Computed values

ordered MgS₀.₂₅Te₀.₅Se₀.₂₅ (No. 6); GGA-PBEsol; static εr 8
Hf₄NbWAl₆ (No. 12); MS-PBEl; theoretical band gap Eg 0.0 eV
GaAlSe₃ (No. 9); r2SCAN+D3(BJ) (remark: doubtful: it includes the strain energy of another functional's geometry); formation enthalpy -0.8 eV atom⁻¹
MgTaZn (No. 129); SOGGA11; electronic DOS in a window of about ±0.2 eV centered on the Fermi energy 0.541 states/eV per atom